Crystal; Space group; Case; Method; Remark; Substitutional energy [eV]
Zn2Si2As3Sb; C2; Bi substituting for Sb, 1 in 4; MS0; doubtful: it includes the strain energy of another functional's geometry; 0.6
rhombohedral Y2CI2; R-3m; substitutional N impurity at the C site (N_{C}), 1 of 7 replaced; r2SCAN+rVV10; -; -2.3